{"compound": "cubic K2LiAlF6", "space_group": "Fm-3m", "system": "gap: HSE06, wavelength: 150, thickness: 500", "method": "r2SCAN with independent particles and HSE06's gap", "spread of the onset of absorption between polarisations [eV]": 0.00, "absorption coefficient at 150 nm [per μm]": 0.00, "limiting solar efficiency of a film 500 nm thick [%]": 0.0, "electronic permittivity by independent particles": 2.00, "Abbe number": 137.1}
{"compound": "CuPt-ordered GaAs₀.₅P₀.₅", "system": "gap: HSE06, wavelength: 589, thickness: 500", "method": "r2SCAN+rVV10 with independent particles and HSE06's gap", "spread of the onset of absorption between polarisations [eV]": 0.07, "absorption coefficient at 589 nm [per μm]": 0.48, "limiting solar efficiency of a film 500 nm thick [%]": 17.8, "electronic permittivity by independent particles": 9.64}